DFT results

Sc5Ge3 in P63/mcm by PBE => density 4.53 g/cm³, energy above competing phases -131 meV/atom, cohesive energy 4.82 eV/atom, states at Fermi level 0.61 per eV per atom